compound	space group	system	method	remark	result	expt.
Zr2NbAg	P4/mmm	(110) surface, 4.8 Å film	r2SCAN+D3(BJ)	-	specific surface energy 1.95 J m-2	-
TiNi5As	P4/mmm, tetragonal	-	DFT (PBEsol)	-	near-Fermi-level density of states (DOS, window half-width ≈ 0.4 eV) 0.513 states/eV per atom	-
Ag2CuSbS4	I-42m	Cl substituting for S, 1 in 16	DFT (PBEsol)	-	near-Fermi-level density of states (DOS, window half-width ≈ 0.4 eV) 0.354 states/eV per atom	-
CaSnP2O8	C2/m, monoclinic	point defect Sb_Sn, 1/4 substitution	DFT (r2SCAN)	-	computed largest Eg near the Fermi energy 1.947 eV; computed ε(lowest unoccupied) − ε(highest occupied) 0.537 eV	-
MgPbSn4Se6	P2/m, monoclinic	neutral point defect V_Se (site 2 of 4), 24 atoms per supercell	hybrid DFT (HSE06)	-	computed largest Eg near the Fermi energy 0.456 eV; computed ε(lowest unoccupied) − ε(highest occupied) 0.456 eV	-
calcium peroxide	-	film, in (001) orientation,, about 14 Å thick, with magnesium in place of the outermost calcium	HISS	-	IP 6.85 eV	-
Cr23C6	Fm-3m, cubic	point defect N_C, 1/6 substitution	DFT (r2SCAN)	-	near-Fermi-level density of states (DOS, window half-width ≈ 0.4 eV) 0.796 states/eV per atom	-
Cu4GaTe5	Cm, monoclinic	neutral point defect Ga_Cu (site 1 of 4), 30 atoms per supercell	DFT (r2SCAN)	-	average outward relaxation of the first-neighbor shell around the defect 0.089 Å; largest displacement of a host atom 0.111 Å	-
Ag2TlAsS4 (001)	I222, orthorhombic	12.1 Å thick	rSCAN	doubtful: it includes the strain energy of another functional's geometry	specific surface energy 0.18 J m-2	-
Sc7GaN8	C2/m, monoclinic	-	HLE16	-	computed largest Eg near the Fermi energy 0.608 eV; computed ε(lowest unoccupied) − ε(highest occupied) 0.608 eV	-
Ta4Ga2N	Pbam, orthorhombic	neutral point defect V_N, vs. pure elements, 28 atoms/cell	r2SCAN+SOC	doubtful: it includes the strain energy of another functional's geometry	E_form 3.77 eV	-
MgBi2O6	P42/mnm, tetragonal	-	DFT (r2SCAN)	-	a 4.846 Å; c lattice constant 9.777 Å	a = 4.826, c = 9.719 Å (trirutile, X-ray diffraction)
Zr4IrGa	P4/mcc, tetragonal	neutral point defect V_Zr, 24 atoms per supercell	OFR2	-	near-Fermi-level density of states (DOS, window half-width ≈ 0.4 eV) 1.140 states/eV per atom	-
Sc2SbS (001)	Pnma, orthorhombic	19.6 Å thick	DFT (r2SCAN)	-	specific surface energy 1.47 J m-2	-
Sr4GeS5	I4, tetragonal	neutral point defect V_S (6-fold site), vs. pure elements, 40 atoms/cell	hybrid DFT (HSE06)	-	E_form 4.21 eV	-
NbV2C2	R-3m	(11-20) surface, 6.0 Å film	SevenNet-0 (machine-learned potential)	-	specific surface energy 2.88 J m-2	-